Simulation summary

Within r2SCAN meta-GGA, ordered In₀.₄Al₀.₆As₀.₈Sb₀.₂ (Cm) is found to have a theoretical E_g of 1.17 eV.

The (1 1 0) facet of D1a MoNi₄ (12.2 Å film) was studied in vdW-DF2, where its surface energy equals 2.08 J m⁻².